Relaxed structures from a DFT study of Al at the Σ5 (310)[001] symmetric tilt grain boundary in bcc W

They can include metastable forms and reference structures, such as a clean host or a free molecule. Learned potentials proposed many of the starting structures, and made any amorphous part.

A slab (AlW129), relaxed in r2SCAN with the first 15 atoms held:
130
Lattice="7.9225 5.0106 0 -7.9225 5.0106 0 0 0 37.97" pbc="T T F"
W -0.352 1.51 18.25
W -5.105 6.521 18.25
W -1.937 6.521 18.25
W 1.232 6.521 18.25
W 4.401 6.521 18.25
W -6.332 4.482 19.484
W -3.163 4.482 19.484
W 0.006 4.482 19.484
W 3.174 4.482 19.484
W 6.343 4.482 19.484
W 0.369 1.511 20.71
W -4.384 6.522 20.71
W -1.216 6.522 20.71
W 1.953 6.522 20.71
W 5.122 6.522 20.71
Al -1.875 7.473 5.489
W 6.046 5.369 6.478
W -6.562 5.458 6.497
W -3.456 5.5 6.458
W -0.295 5.5 6.457
W 2.813 5.458 6.497
W -5.041 3.541 7.33
W 1.287 3.544 7.331
W 4.416 3.54 7.295
W -1.876 3.557 7.295
W -0.247 8.552 7.296
W -0.294 1.507 8.26
W -5.048 6.522 8.3
W -1.876 6.513 8.293
W 1.296 6.523 8.3
W 4.465 6.518 8.261
W -6.622 4.507 9.337
W -3.459 4.494 9.313
W -0.291 4.494 9.313
W 2.874 4.506 9.336
W 6.048 4.503 9.321
W -1.874 2.491 10.297
W 1.286 2.497 10.314
W -3.46 7.515 10.308
W -0.288 7.515 10.308
W 2.888 7.507 10.314
W -0.294 0.502 11.305
W -5.045 5.515 11.311
W -1.877 5.512 11.306
W 1.29 5.515 11.311
W 4.462 5.513 11.305
W -3.464 3.512 12.309
W -0.296 3.512 12.309
W 2.874 3.512 12.315
W -1.88 8.522 12.312
W 1.288 8.523 12.316
W -1.874 1.507 13.314
W 1.295 1.506 13.318
W -3.457 6.515 13.317
W -0.291 6.515 13.317
W 2.879 6.517 13.318
W -5.041 4.515 14.316
W -1.873 4.515 14.317
W 1.295 4.515 14.317
W 4.465 4.515 14.316
W -0.289 9.525 14.316
W -3.461 2.516 15.305
W -0.293 2.516 15.305
W 2.876 2.516 15.305
W -1.877 7.527 15.304
W 1.292 7.527 15.305
W -6.63 5.504 16.316
W -3.46 5.504 16.317
W -0.292 5.505 16.318
W 2.878 5.504 16.317
W 6.047 5.505 16.315
W -5.04 3.518 17.336
W -1.871 3.517 17.336
W 1.298 3.517 17.336
W 4.468 3.518 17.337
W -0.286 8.528 17.337
W -4.455 3.52 21.631
W -1.286 3.519 21.63
W 1.884 3.519 21.633
W 5.052 3.519 21.63
W 0.299 8.53 21.634
W -6.035 5.505 22.648
W 0.303 5.504 22.648
W 6.641 5.506 22.649
W -2.867 5.507 22.652
W 3.472 5.505 22.65
W -2.865 2.515 23.661
W 0.302 2.517 23.66
W 3.471 2.515 23.661
W -1.279 7.526 23.661
W 1.89 7.527 23.659
W -4.453 4.51 24.645
W -1.284 4.509 24.645
W 5.054 4.512 24.649
W 1.884 4.516 24.653
W 0.302 9.526 24.654
W -1.288 1.504 25.647
W 1.883 1.506 25.643
W 0.302 6.516 25.644
W 3.472 6.514 25.649
W -2.869 6.514 25.66
W -2.864 3.509 26.659
W 0.306 3.508 26.657
W 3.481 3.502 26.651
W -1.287 8.514 26.652
W 1.889 8.519 26.656
W -4.446 5.508 27.63
W -1.284 5.508 27.629
W 0.295 0.484 27.66
W 1.9 5.495 27.661
W 5.058 5.49 27.667
W -1.288 2.502 28.634
W 1.889 2.484 28.638
W 0.302 7.495 28.638
W 3.478 7.513 28.634
W -2.867 7.52 28.693
W -6.048 4.522 29.685
W -2.867 4.538 29.703
W 0.311 4.521 29.688
W 3.472 4.504 29.68
W 6.635 4.504 29.68
W 0.251 1.542 30.642
W -4.567 6.558 30.565
W -1.17 6.563 30.563
W 1.934 6.554 30.643
W 5.055 6.56 30.635
W -4.401 3.412 31.476
W -1.329 3.41 31.476
W 1.826 3.489 31.46
W 0.367 8.502 31.459
